DFT results

compound	case	method	remark	NQCC C_Q for Ga-71 [MHz]
amorphous Ga-Zn oxide (Ga:Zn = 2:1)	Ga atom (bonded to 5 O at 1.82 to 2.03 Å), defect-free, quenched sample 3	HSE06 on r2SCAN geometries	such values missed their lab check; a learned potential made the glass	-12.9